The etch step CF3I(g) → CF3 (on 1 Hf and 1 O) + I (on 1 Hf) (CF3I breaking its C-I bond) on bare amorphous HfO2 (1.19 nm² cell) was studied in r2SCAN+rVV10 (remark: one patch of a glass that a learned potential made), where its I-C distance at the transition state (a bond that the reaction breaks) equals 2.97 Å and its lower bound on the transition state's imaginary frequency equals 220 cm-1.